Computed values

r2SCAN meta-GGA gives pseudobrookite-type TiGa2O5 a cell parameter a of 3.639 Å, a length of lattice vector b of 9.820 Å, a cell length c of 9.991 Å, a ρ of 4.973 g/cm³ and an average nearest-neighbor distance of 1.890 Å.
SCAN+rVV10 predicts that CdCl2-type CoCl2 [R-3m] has a net spin moment of 1.00 μB per atom.
HSE06+D3 gives C2H8CdI2N4Se2 [P21/c] (in the unit cell of C2H8CdI2N4S2) a calculated smallest direct gap of 4.111 eV.
PET-OMat-S+D3(BJ) (machine-learned potential) gives CuRb4CsSb2 [R-3m] ([0001]–[1-100] shear strain: +2.25%) an E(ε) − E(0) of 0.171 meV/atom and a shear stress σs of 0.063 GPa.